{"compound": "NbO4V", "space_group": "#44", "system": "fluorine atom occupying an oxygen lattice site (next to 1 Nb and 2 V), 6.25% F-doped", "method": "PBEsol", "total spin magnetic moment of the cell [μB]": 8.762, "max. atomic spin moment ms [μB]": 1.686}
{"compound": "3C-CSi", "system": "phosphorus atom occupying a carbon lattice site, substitution level 1/16", "method": "PBEsol", "remark": "doubtful", "total spin magnetic moment of the cell [μB]": 0.107, "max. atomic spin moment ms [μB]": 0.002}
{"compound": "GaTe", "system": "neutral gallium-on-tellurium antisite defect in a sheet, 36-atom host supercell", "method": "HSE06", "remark": "doubtful", "total spin magnetic moment of the cell [μB]": 1}
{"compound": "AlInN2", "space_group": "#26", "system": "neutral indium-site vacancy, 32-atom host supercell", "method": "PBE", "total spin magnetic moment of the cell [μB]": 3, "max. atomic spin moment ms [μB]": 0.467}
{"compound": "Cd2S3Zn", "space_group": "#156", "system": "indium atom occupying a zinc lattice site (site 1 of 2), substitution level 1/6", "method": "PBE", "remark": "doubtful: the moment doesn't fit the electron count, so bands are partly filled on this k-mesh", "total spin magnetic moment of the cell [μB]": 0.774, "max. atomic spin moment ms [μB]": 0.198}
{"compound": "Hf2S10Zr3", "system": "phosphorus atom occupying a sulfur lattice site (site 2 of 5) in a sheet, substitution level 1/20", "method": "PBE", "remark": "doubtful", "total spin magnetic moment of the cell [μB]": 0.324, "max. atomic spin moment ms [μB]": 0.055}
{"compound": "GaAl2N3", "space_group": "P63mc", "system": "C substituting for N (next to 1 Al and 3 Ga), 5.56% C", "method": "PBE", "remark": "doubtful", "total spin magnetic moment of the cell [μB]": 0.120, "max. atomic spin moment ms [μB]": 0.030}
{"compound": "SiSe2", "space_group": "P21/c", "system": "Cl substituting for Se (site 1 of 4), 3.12% Cl", "method": "PBE+D3", "total spin magnetic moment of the cell [μB]": 1, "max. atomic spin moment ms [μB]": 0.605}